DFT results

With r2SCAN+rVV10, we obtain for MnTe2 in R-3m, #166 a net magnetization of 1.04 μB per atom. With r²SCAN, we obtain for Sc4PdCu2Ga in R-3m (+0.5% biaxial strain in the (11-20) plane) a c of 22.92 Å, a crystal density of 5.623 g/cm3, a ⟨d_NN⟩ of 2.822 Å, a d_min(Cu–first shell) of 2.809 Å, a d_max from Cu to its first coordination shell of 3.334 Å and a (11-20) out-of-plane strain of -0.412 %. With MS1, we obtain for Hf3Zr2MnGaSb2 in Amm2 (spins ferromagnetic) (remark: doubtful: it includes the strain energy of another functional's geometry) a ΔE_f of -0.46 eV/atom. Calculations on HfNbSnS6 in P-31c, #163 with TASK yield a DOS within ~0.4 eV of E_F of 0.224 states/eV per atom. Calculations on Mn3Fe2Ni2 in Imm2 with r²SCAN yield a DOS within ~0.2 eV of E_F of 0.926 states/eV per atom, a spin polarization ratio near the Fermi energy of -21.22 % and a largest local magnetic moment (spin contribution) of 3.190 μ_B. Calculations on CsRbBr2F4 in R-3m, #166 with LDA (remark: doubtful: it relaxed to a cell whose proportions differ from the given one's by over 8%) yield a bulk modulus B of 38 GPa. Calculations on YPdAu4 in F-43m, #216 with r2SCAN-L yield a V/N of 19.5 Å³/atom. With HISS, we obtain for Sr2PtAuGa12 in I4/mmm, #139 (+3% biaxial strain in the (100) plane) a calculated bandgap energy of 0.00 eV. With GGA-PBEsol, we obtain for LuAuP2 in P4/nmm a DOS within ~0.2 eV of E_F of 0.361 states/eV per atom. With v2-sregTM, we obtain for La2MoO2 in I4/mmm a calculated bandgap energy of 0.00 eV. Calculations on Li2CdSiS2Se2 in Cc, #9 (+1.5% biaxial strain in the (001) plane, other dimensions held) with r²SCAN yield a ⟨d_NN⟩ of 2.310 Å, a d_min(Li–first shell) of 2.413 Å and a d_max from Li to its first coordination shell of 2.596 Å. With HSE, we obtain for LiIn2AsS2 in I-4m2 an electron effective mass m* of 0.15 m₀. Calculations on CaF2 in Fm-3m (+1.5% biaxial strain in the (110) plane) with GLLB-SC yield an electron effective mass m* of 0.62 m₀. With PET-OMat-S (machine-learned potential), we obtain for V3C in Pnma, #62 a G_VRH of 49.11 GPa, a Young's modulus (Voigt–Reuss–Hill average) of 135.9 GPa, an isotropic Poisson ratio (VRH) of 0.384, a polycrystalline longitudinal elastic wave velocity v_l of 6.469 km s⁻¹, a polycrystalline shear wave velocity of 2.810 km s⁻¹ and a θ_D^el of 424.8 K. Calculations on Lu2Fe2O3Se2 in I4/mmm, #139 (on the lattice of Pr2Fe2O3Se2) with GGA-PBEsol yield a net magnetization of 0.83 μB per atom. With GW (G₀W₀@HSE06), we obtain for CaBi2TiO6 in R3 a calculated bandgap energy of 4.27 eV.